Computed values

formula	space group	system	theory	remark	result
InGaZnO$_{4}$ (amorphous, low density, 4.75 g/cm³)	-	Zn atom (bonded to 4 O; 3.39 Å from the defect) at an O vacancy holding one H (charge +1; as H on metal; the missing O was bonded to 3 In; nearest metals In at 1.9 Å, In at 2.1 Å, In at 2.1 Å, Zn at 3.2 Å and Zn at 3.4 Å)	HSE06 on r2SCAN geometries	such values missed their lab check; a learned potential made the glass	quadrupole coupling C_Q of ⁶⁷Zn -6.1 MHz
wurtzite ZnO alloyed with Li and Sc at 16.7% and 16.7% of the cation sites, respectively	-	zero stress, single Zn$_{32}$Li$_{8}$Sc$_{8}$O$_{48}$ SQS, monodomain state	GGA-PBEsol	not checked against measurements	piezoelectric constant e33 2.34 C/m²; piezoelectric constant e31 -0.53 C/m²; piezoelectric constant e15 -0.39 C/m²; piezoelectric constant e31,f of a clamped film -2.32 C/m²
adatom of O on free-standing monolayer MoS2 (2H) under 2% biaxial compression	-	-	rev-vdW-DF2	-	most stable charge with Fermi level in mid gap 0.00 e
monoclinic hafnium dioxide	P2$_{1}$/c	$\mathrm{Bi_{Hf}}$, total magnetic moment 0 μB for q = +1 and 1 μB for q = 0	r2SCAN + one-dimensional multiphonon theory with HSE06 coupling	one charge is never the lowest (negative U); other routes probably dominate; such values missed their lab check badly, and real capture can be far faster	direct multiphonon capture cross-section at 300 K (electron capture at charge +1) 8.1e-23 cm²
reaction O2* → 2 O* on Si-terminated MnP-type RhSi(011) (axes b < a < c)	-	-	rev-vdW-DF2	not checked against measurements	reaction energy (each species adsorbed separately) -2.35 eV
bare (001)-oriented monoclinic WO$_{3}$ surface	-	ordered monolayer of the sulfonic acid C6H6O3S (R-SO3H → RSO3* + H*, R = phenyl, H* on a surface anion), 2-molecule cell, 3.69 molecules/nm²	BEEF-vdW on rev-vdW-DF2 geometries	not checked against measurements; protons moved, so the layer isn't quite the equation's product	reaction energy per molecule (from the uncoated surface and the gas, negative if favourable) -0.97 eV
1L-SnSe$_{2}$ on polar 1L-Ga$_{2}$Se$_{3}$ (α-In$_{2}$Se$_{3}$ type)	-	1×1/1×1 interface, polar sheet strained to commensurability, its P toward SnSe$_{2}$, contact on its CN = 4 side	optB86b-vdW	not checked against measurements; rough, as the gap is nearly or fully closed	valence band offset (SnSe2's edge minus the polar layer's) -0.714 eV; valence band edge of SnSe2 relative to the vacuum below the polar layer -6.915 eV; conduction band offset (SnSe2's edge minus the polar layer's) -1.178 eV; conduction band edge of SnSe2 relative to the vacuum below the polar layer -6.191 eV
amorphous In-Zn oxide (In:Zn = 1:2)	-	O atom (bonded to 2 In and 3 Zn; 3.35 Å from the defect) at an O vacancy (charge +2; the missing O was bonded to 3 In and 2 Zn; nearest metals Zn at 2.2 Å, In at 2.4 Å, In at 2.4 Å, Zn at 2.4 Å and In at 2.6 Å)	HSE06 on r2SCAN geometries	such values missed their lab check; a learned potential made the glass	quadrupole coupling C_Q of ¹⁷O 2.23 MHz
gas-phase F-loss channel [WSF]⁺ → [WS]⁺ + F	-	-	ωB97M-V//ωB97X-D3(BJ)	not checked against measurements	dissociation energy at 0 K 5.10 eV
Cl atom loss from gaseous NiCl$_{2}$(C$_{2}$H$_{4}$) to form NiCl(C$_{2}$H$_{4}$)	-	-	B2GP-PLYP-D3(BJ)//ωB97X-D3(BJ)	not checked against measurements; spin-contaminated	bond dissociation energy at 0 K 2.17 eV
CoCl$_{2}$(10$\bar{1}$4) surface	-	reaction Co* + 2 Cl* + CH3OH(g) → Co vacancy + CoCl(OCH3)(g) + HCl(g) at a top Co atom (originally bonded to 5 Cl), 1.49 nm² supercell	rev-vdW-DF2//r2SCAN+rVV10	r2SCAN+rVV10 missed its lab check on which materials etch	overall reaction energy per atom removed 2.63 eV
InP(100)-(2×2), ending in P dimers with one H each	-	etch step *In + *PH + HF(g) + H2O(g) → *In-F + *PH-H + H2O(g) (HF splitting its H-F bond over In and PH, with H2O as the proton's relay), 1.39 nm² supercell	rev-vdW-DF2//r2SCAN+rVV10	not checked against measurements	activation barrier (from the adsorbed state) 0.76 eV; transition-state energy (relative to the separated reactants) -0.21 eV; reverse barrier (from the adsorbed products) 0.77 eV
the product complex of the gas-phase reaction MoOCl4 + Si(OSiH3)3 → MoOCl3 + SiCl(OSiH3)3	-	doublet; second reactant: a molecular model of an E′ centre, which is a threefold Si with an unpaired electron; surface modeled: silica	ωB97X-D3(BJ)	-	Mo-Cl distance (bond that the reaction breaks) 2.62 Å; Mo-Cl Mayer bond order (bond that the reaction breaks) 0.41; Si-Cl distance (bond that the reaction forms) 2.09 Å; Si-Cl Mayer bond order (bond that the reaction forms) 0.96
substitutional P on the S site in a freestanding puckered SnS monolayer	-	-	dielectric-dependent range-separated hybrid r2SCAN	the defect holds the carrier little better than the perfect sheet does; an unsure charge correction; such values missed their lab check	transition level above valence band (+2/+1) 0.04 eV; transition level below conduction band (+2/+1) 3.05 eV; transition level relative to the vacuum level (+2/+1) -5.64 eV
amorphous In-Ga-Zn-O (In:Ga:Zn = 5:1:3)	-	O atom (bonded to 1 In, 1 Ga and 1 Zn at 1.84 to 2.12 Å), defect-free, melt-quenched sample 2	r²SCAN	such values missed their lab check; a learned potential made the glass	quadrupole coupling C_Q of ¹⁷O 4.90 MHz; field-gradient asymmetry η 0.29
beta-gallia	-	$\mathrm{Be_{Ga}}$–$\mathrm{Cl_{O}}$ complex, charge 0, at a 4-fold site of Ga and a 3-fold site of O, Cs symmetry, local vibrational mode: the highest of 2	HSE06 at r2SCAN's lattice	its lab check passed, but had no case like this	harmonic wavenumber 872 cm-1